DFT results

[r2SCAN+rVV10] In2GeS in I-42d: heat of formation = -0.33 eV per atom
[HSE] Li6MnO4 in P4_2/nmc: heat of formation = -1.90 eV per atom
[r2SCAN+rVV10] chrysoberyl (BeAl2O4): heat of formation = -3.30 eV per atom [lab value: formation enthalpy -549.8 kcal/mol (chrysoberyl)]
[r²SCAN] CaCoCrVSe6 in P-1: heat of formation = -0.96 eV per atom
[r²SCAN] BaTi3Ga5 in P4/mmm: heat of formation = -0.35 eV per atom
[r2SCAN+U+rVV10] Li7CdMn6S7Br7 in P3: heat of formation = -1.33 eV per atom
[r²SCAN] VCrB2 in Amm2: heat of formation = -0.67 eV per atom
[r2SCAN+rVV10] FeScGeSe5 in P2_1/m: heat of formation = -0.79 eV per atom
[r2SCAN+rVV10] Y2CoS5 in Pnnm: heat of formation = -1.60 eV per atom
[r²SCAN] NaAuHfO3 in P2_1/m: heat of formation = -2.33 eV per atom
[r2SCAN+U] CoPtGa2O6 in P-31m: heat of formation = -1.55 eV per atom
[r²SCAN] Na2CoAlO4 in R-3m: heat of formation = -2.19 eV per atom